Calculated properties

| Formula | Space group | Case | Method | Remark | Result | experiment |
|---|---|---|---|---|---|---|
| KCuZrTe3 | Pnma | temperature: 300 | r²SCAN | - | lattice thermal conductivity along the most conductive direction at 300 K (BTE, r2SCAN) 2.11 W/m-K; directionally averaged lattice thermal conductivity κ_l at 300 K for a monoisotopic composition (Peierls–Boltzmann equation, r2SCAN) 1.14 W/m-K; proportion of heat-carrying phonon scattering due to four-phonon interactions in an r2SCAN BTE calculation at 300 K 9.6 %; κ-weighted median phonon MFP (r2SCAN, BTE, 300 K) 10.8 nm; BTE-calculated LTC along the a axis at 300 K using r2SCAN 0.93 W/m-K; phonon thermal conductivity along b at 300 K from r²SCAN Boltzmann transport calculations 2.11 W/m-K | - |
| Ga4V2O9 | C2/m | temperature: 300 | r²SCAN | without scattering by spins | lattice thermal conductivity along the most conductive direction at 300 K (BTE, r2SCAN) 16.25 W/m-K; directionally averaged lattice thermal conductivity κ_l at 300 K for a monoisotopic composition (Peierls–Boltzmann equation, r2SCAN) 13.45 W/m-K; BTE-calculated LTC along the a axis at 300 K using r2SCAN 11.51 W/m-K; phonon thermal conductivity along b at 300 K from r²SCAN Boltzmann transport calculations 16.25 W/m-K; c-axis phonon thermal conductivity κ_ph at T = 300 K (Boltzmann transport equation, r²SCAN meta-GGA) 12.53 W/m-K | - |
| spinel mercury indium sulfide | - | - | r²SCAN | - | lattice thermal conductivity along the most conductive direction at 300 K (BTE, r2SCAN) 1.59 W/m-K | - |
| trirutile-type magnesium bismuthate | - | - | r²SCAN | - | lattice thermal conductivity along the most conductive direction at 300 K (BTE, r2SCAN) 13.92 W/m-K; fraction of bulk lattice thermal conductivity retained at a grain size of 50 nm at 300 K (r2SCAN) 42.8 % | - |
| Ta2O5 (tantalum pentoxide) | Pmmn | - | r²SCAN | - | lattice thermal conductivity along the most conductive direction at 300 K (BTE, r2SCAN) 17.51 W/m-K | - |
| Na5TaO5 | C2/c | - | r²SCAN | - | lattice thermal conductivity along the most conductive direction at 300 K (BTE, r2SCAN) 3.70 W/m-K | - |
| K2Ti4O9 (potassium tetratitanate) | C2/m | - | r²SCAN | - | lattice thermal conductivity along the most conductive direction at 300 K (BTE, r2SCAN) 4.22 W/m-K | - |
| Sr3Sc4O9 | R3 | - | r²SCAN | - | lattice thermal conductivity along the most conductive direction at 300 K (BTE, r2SCAN) 2.54 W/m-K | - |
| SiAsSe | P-1 | - | r2SCAN+rVV10 | - | lattice thermal conductivity along the most conductive direction at 300 K (BTE, r2SCAN) 13.28 W/m-K | - |
| AgCd2InSe4 | I-42m | temperature: 300, grain: 20 | r2SCAN+rVV10 | - | lattice thermal conductivity along the most conductive direction at 300 K (BTE, r2SCAN) 1.44 W/m-K; directionally averaged lattice thermal conductivity κ_l at 300 K for a monoisotopic composition (Peierls–Boltzmann equation, r2SCAN) 1.41 W/m-K; proportion of heat-carrying phonon scattering due to four-phonon interactions in an r2SCAN BTE calculation at 300 K 42.6 %; κ-weighted median phonon MFP (r2SCAN, BTE, 300 K) 29.0 nm; BTE-calculated LTC along the a axis at 300 K using r2SCAN 1.38 W/m-K; phonon thermal conductivity along b at 300 K from r²SCAN Boltzmann transport calculations 1.38 W/m-K | - |
| SnNb2O6 | C2/c | - | r²SCAN | - | lattice thermal conductivity along the most conductive direction at 300 K (BTE, r2SCAN) 3.18 W/m-K | - |
| wurtzite-stannite Cu2HgSiS4 | - | - | r2SCAN+rVV10 | - | lattice thermal conductivity along the most conductive direction at 300 K (BTE, r2SCAN) 1.76 W/m-K | - |
| chalcopyrite CdGeAs2 | I-42d | temperature: 300 | r²SCAN | - | lattice thermal conductivity along the most conductive direction at 300 K (BTE, r2SCAN) 7.37 W/m-K; directionally averaged lattice thermal conductivity κ_l at 300 K for a monoisotopic composition (Peierls–Boltzmann equation, r2SCAN) 7.34 W/m-K; proportion of heat-carrying phonon scattering due to four-phonon interactions in an r2SCAN BTE calculation at 300 K 13.2 %; κ-weighted median phonon MFP (r2SCAN, BTE, 300 K) 239.7 nm; BTE-calculated LTC along the a axis at 300 K using r2SCAN 7.20 W/m-K; phonon thermal conductivity along b at 300 K from r²SCAN Boltzmann transport calculations 7.20 W/m-K | thermal conductivity = 4.18 W/(m K) (single crystal, in the basal plane) |
| BiGaO3 | Pcca | - | r²SCAN | - | lattice thermal conductivity along the most conductive direction at 300 K (BTE, r2SCAN) 4.00 W/m-K | - |
| ordered Mg0.5Zn0.5Te0.5Se0.5 | R3m | - | r2SCAN+rVV10 | - | lattice thermal conductivity along the most conductive direction at 300 K (BTE, r2SCAN) 14.97 W/m-K | - |
| Ruddlesden-Popper K3Zn2F7 | - | - | r²SCAN | - | lattice thermal conductivity along the most conductive direction at 300 K (BTE, r2SCAN) 2.37 W/m-K | - |